Calculations on an In atom (bonded to 5 O; to 6 O without the defect; 3.72 Å from the defect) at an O vacancy (charge +2; the missing O was bonded to 3 In and 1 Zn; nearest metals Zn at 1.7 Å, In at 2.2 Å, In at 2.3 Å, Ga at 3.1 Å and Ga at 3.3 Å) in InGaZnO4 in the amorphous state with r2SCAN (remark: such values missed their lab check, which had only other elements; a learned potential made the glass; includes a lasting rearrangement of the glass) yield a quadrupole coupling C_Q of ¹¹⁵In of -311 MHz and a field-gradient asymmetry η of 0.62.